First-principles data

RPBE + transition-state theory with r2SCAN vibrations gives dinickel silicide (Pnma) (stoichiometric compound) (remark: the same calculation in r2SCAN missed its lab check on diffusion in compounds; a lower path may exist) a diffusion activation energy Q of Ni along [010] for net transport, not tracer diffusion, at 300 °C of 1.61 eV, a log₁₀ of the b-axis Ni diffusivity for net mass transport (not the tracer diffusivity) in cm²/s at 100 °C of -24.0, a log₁₀ of the b-axis Ni diffusivity for net mass transport (not the tracer diffusivity) in cm²/s at 300 °C of -16.4 and a log₁₀ of the b-axis Ni diffusivity for net mass transport (not the tracer diffusivity) in cm²/s at 400 °C of -14.3.
RPBE + transition-state theory with r2SCAN vibrations gives Al$_3$Ni (Pnma) (stoichiometric compound) (remark: the same calculation in r2SCAN missed its lab check on diffusion in compounds; leaves out a mechanism that could be faster; a lower path may exist) a diffusion activation energy Q of Ni along [010] for net transport, not tracer diffusion, at 300 °C of 1.82 eV, a log₁₀ of the b-axis Ni diffusivity for net mass transport (not the tracer diffusivity) in cm²/s at 100 °C of -26.0, a log₁₀ of the b-axis Ni diffusivity for net mass transport (not the tracer diffusivity) in cm²/s at 300 °C of -17.4 and a log₁₀ of the b-axis Ni diffusivity for net mass transport (not the tracer diffusivity) in cm²/s at 400 °C of -15.0.
PBEsol + transition-state theory with r2SCAN vibrations predicts that trinickel silicide (Pm$\bar{3}$m) (stoichiometric compound) (remark: the same calculation in r2SCAN missed its lab check on diffusion in compounds) has a local Arrhenius slope at 300 °C, as an activation energy, of the net-transport (not tracer) diffusivity of Ni of 2.74 eV, a base-10 logarithm of the net-transport diffusion coefficient of nickel, as distinct from its tracer value, in cm²/s at 100 °C of -37.6, a base-10 logarithm of the net-transport diffusion coefficient of nickel, as distinct from its tracer value, in cm²/s at 300 °C of -24.7 and a base-10 logarithm of the net-transport diffusion coefficient of nickel, as distinct from its tracer value, in cm²/s at 400 °C of -21.1.
RPBE + transition-state theory with r2SCAN vibrations gives Ni$_2$Al$_3$ (P$\bar{3}$m1) (Ni-rich by 0.2 at.%) (remark: the same calculation in r2SCAN missed its lab check on diffusion in compounds; leaves out a mechanism that could be faster; a lower path may exist) a diffusion activation energy Q of Ni in the c direction at 300 °C (net atomic transport, not tracer) of 3.61 eV, a log10 of the mass-transport (non-tracer) diffusion coefficient of Ni along the c axis in cm²/s at 100 °C of -46.8, a log10 of the mass-transport (non-tracer) diffusion coefficient of Ni along the c axis in cm²/s at 300 °C of -29.8 and a log10 of the mass-transport (non-tracer) diffusion coefficient of Ni along the c axis in cm²/s at 400 °C of -25.1.
r2SCAN + transition-state theory with r2SCAN vibrations predicts that NiSi (Pnma) (stoichiometric crystal) (remark: this method missed its lab check on diffusion in compounds; a lower path may exist) has a diffusion activation energy Q of Ni along [010] for net transport, not tracer diffusion, at 300 °C of 3.35 eV, a log₁₀ of the b-axis Ni diffusivity for net mass transport (not the tracer diffusivity) in cm²/s at 100 °C of -44.9, a log₁₀ of the b-axis Ni diffusivity for net mass transport (not the tracer diffusivity) in cm²/s at 300 °C of -29.1, a log₁₀ of the b-axis Ni diffusivity for net mass transport (not the tracer diffusivity) in cm²/s at 400 °C of -24.7, a pre-exponential factor of the net-transport (non-tracer) diffusion coefficient of Ni along the b axis of 2 cm²/s and an activation volume ΔV* of the net-transport diffusion coefficient of Ni along b (not the tracer coefficient) of 0.77 atomic volumes.